DFT results

Within SCAN+rVV10, Ir3RhAl4 [I4/mmm, #139] is found to have a D(E) averaged from about 0.2 eV below to about 0.2 eV above E_F of 0.273 states/eV per atom. a (100)-oriented ZrV2B2 surface [I4/mmm, #139] (6.8 Å thin film) was studied in mBEEF, where its D(E) averaged from about 0.2 eV below to about 0.2 eV above E_F equals 0.828 states/eV per atom. The (100) surface of Ta5Mo [C2/m] (14.7 Å film) was studied in MVS, where its D(E) averaged from about 0.2 eV below to about 0.2 eV above E_F equals 0.721 states/eV per atom. Within r2SCAN meta-GGA, a (110)-oriented Y2PdGa surface [Fm-3m, #225] (7.4 Å thin film) is found to have a D(E) averaged from about 0.2 eV below to about 0.2 eV above E_F of 0.701 states/eV per atom. A film with its surfaces parallel to the (010) planes of Fe2Zr3Si4 (thickness t ≈ 8 Å (ordered-cell indices), Co substitution at the outermost Fe sites) was studied in HISS, where its D(E) averaged from about 0.2 eV below to about 0.2 eV above E_F equals 0.281 states/eV per atom, its spin polarization P close to the Fermi level equals -7.60 % and its highest spin magnetic moment among all atomic sites equals 2.404 μB. Within PBEsol+D3, SrInAlGe2 [P3m1, #156] is found to have a D(E) averaged from about 0.2 eV below to about 0.2 eV above E_F of 0.131 states/eV per atom. The (100) surface of CaMnRuSi2 [I-4m2] (4.0 Å film) was studied in r2SCAN meta-GGA, where its D(E) averaged from about 0.2 eV below to about 0.2 eV above E_F equals 0.517 states/eV per atom, its spin polarization P close to the Fermi level equals 32.70 % and its highest spin magnetic moment among all atomic sites equals 3.956 μB. MnNiSTe [R3m] was studied in DFT-LDA, where its D(E) averaged from about 0.2 eV below to about 0.2 eV above E_F equals 0.582 states/eV per atom, its average band velocity magnitude at E_F equals 3.457 10⁵ m/s, its spin polarization P close to the Fermi level equals 36.22 % and its highest spin magnetic moment among all atomic sites equals 3.462 μB. Within vdW-DF-cx, Co4Ni3 [Immm, #71] is found to have a D(E) averaged from about 0.2 eV below to about 0.2 eV above E_F of 1.090 states/eV per atom, a spin polarization P close to the Fermi level of -71.53 % and a highest spin magnetic moment among all atomic sites of 1.629 μB. A film with its surfaces parallel to the (001) planes of Y3Ag8 (~11 Å slab cut parallel to {210} of the cubic parent structure, with Cu occupying the outermost Ag sites) was studied in r2SCAN meta-GGA, where its D(E) averaged from about 0.2 eV below to about 0.2 eV above E_F equals 0.555 states/eV per atom. Within BEEF-vdW, a (101)-oriented Hf4CuP surface [P4/mcc, #124] (6.0 Å thin film) is found to have a D(E) averaged from about 0.2 eV below to about 0.2 eV above E_F of 1.133 states/eV per atom. Within AM05, perovskite LaNiO3 [R-3c, #167] is found to have a D(E) averaged from about 0.2 eV below to about 0.2 eV above E_F of 0.465 states/eV per atom. Within DFT (PBEsol), a (100)-oriented MoCoNi2 surface [I4/mmm, #139] (5.2 Å thin film) is found to have a D(E) averaged from about 0.2 eV below to about 0.2 eV above E_F of 1.273 states/eV per atom, a spin polarization P close to the Fermi level of -26.53 % and a highest spin magnetic moment among all atomic sites of 1.228 μB. The (101) surface of V8Ru [I4/mmm] (8.4 Å film) was studied in HSE06 hybrid DFT, where its D(E) averaged from about 0.2 eV below to about 0.2 eV above E_F equals 0.818 states/eV per atom. a (100)-oriented LaRuCoB2 surface [I-4m2, #119] (11.3 Å thin film) was studied in r2SCAN+rVV10, where its D(E) averaged from about 0.2 eV below to about 0.2 eV above E_F equals 0.497 states/eV per atom. a (100)-oriented Cu2SnTe3 surface [Imm2, #44] (8.6 Å thin film) was studied in r2SCAN meta-GGA, where its D(E) averaged from about 0.2 eV below to about 0.2 eV above E_F equals 0.553 states/eV per atom. A film with its surfaces parallel to the (010) planes of Ba2YS3 (roughly 13 angstroms thick, using the ordered phase's crystallographic axes) was studied in r2SCAN meta-GGA, where its D(E) averaged from about 0.2 eV below to about 0.2 eV above E_F equals 0.388 states/eV per atom. Within DFT-LDA, the (110) surface of CuZnAs [F-43m] (10.1 Å film) is found to have a D(E) averaged from about 0.2 eV below to about 0.2 eV above E_F of 0.287 states/eV per atom. a (010)-oriented Sr2AgZn surface [Amm2, #38] (9.1 Å thin film) was studied in r2SCAN meta-GGA, where its D(E) averaged from about 0.2 eV below to about 0.2 eV above E_F equals 0.686 states/eV per atom. Within r2SCAN+SOC, a (100)-oriented Ti5MoCu2 surface [I4/mmm, #139] (11.1 Å thin film) is found to have a D(E) averaged from about 0.2 eV below to about 0.2 eV above E_F of 1.400 states/eV per atom. Within DFT (PBEsol), a film with its surfaces parallel to the (001) planes of LaSn (≈13 Å thick, La → Eu substitution at the outermost La sites) (remark: doubtful) is found to have a D(E) averaged from about 0.2 eV below to about 0.2 eV above E_F of 1.503 states/eV per atom. A sheet of Ni5SiSe2 [I4/mmm] (2 layers) was studied in DFT-LDA, where its D(E) averaged from about 0.2 eV below to about 0.2 eV above E_F equals 0.542 states/eV per atom. Within r2SCAN+D3(BJ)-ATM, a (100)-oriented Pt2AuGa2 surface [P4/mbm, #127] (11.1 Å thin film) is found to have a D(E) averaged from about 0.2 eV below to about 0.2 eV above E_F of 0.285 states/eV per atom. The (0001) surface of CoNi2Al4 [R-3m] (19.4 Å film) was studied in r2SCAN meta-GGA, where its D(E) averaged from about 0.2 eV below to about 0.2 eV above E_F equals 0.180 states/eV per atom.